Calculated properties

orthorhombic MgAl2Te4 (magnesium aluminum telluride) [Ama2, #40] by MACE-MPA-0 (machine-learned potential) (remark: without LO-TO splitting) → top zone-centre optical mode 322 cm-1
trigonal Zn-Hf-Rh compound Zn3HfRh8 [P3m1, #156] by PET-MAD-S 1.6 (machine-learned potential) (remark: without LO-TO splitting) → top zone-centre optical mode 334 cm-1
monoclinic Mn-Fe-Pt-Ni compound MnFe2PtNi2 [P2/m, #10] by PET-OMat-S (machine-learned potential) (remark: without LO-TO splitting) → top zone-centre optical mode 276 cm-1
trigonal Ti-Mo-Rh compound Ti3MoRh2 [P-3m1, #164] by MACE-MPA-0 (machine-learned potential) (remark: without LO-TO splitting) → top zone-centre optical mode 249 cm-1
trigonal NaLiNb2S4 (sodium lithium niobium sulfide) [P-3m1, #164] by r²SCAN (remark: without LO-TO splitting) → top zone-centre optical mode 432 cm-1
rhombohedral Ag-Sn compound Ag4Sn [R-3m, #166] by r²SCAN (remark: without LO-TO splitting) → top zone-centre optical mode 160 cm-1
Ag2C2N2TeSe [P3m1] by MACE-MPA-0 (machine-learned potential) (remark: without LO-TO splitting) → top zone-centre optical mode 2206 cm-1
Fe3Pd3Ni2 [Pmmm] by SevenNet-0 (machine-learned potential) (remark: without LO-TO splitting) → top zone-centre optical mode 231 cm-1
CaHgGe [Pnma] by PET-MAD-S 1.6 (machine-learned potential) (remark: without LO-TO splitting) → top zone-centre optical mode 200 cm-1
monoclinic Nb2PdS4 (niobium palladium sulfide) [C2/m, #12] by r²SCAN (remark: without LO-TO splitting) → top zone-centre optical mode 393 cm-1
trigonal HfSnSe4 (hafnium tin selenide) [P-3m1, #164], +1% biaxial strain parallel to (0001) by rev-vdW-DF2 (remark: without LO-TO splitting) → top zone-centre optical mode 248 cm-1
tetragonal Hg2Be5S7 (mercury beryllium sulfide) [I-4m2, #119] by HSE (remark: without LO-TO splitting) → top zone-centre optical mode 637 cm-1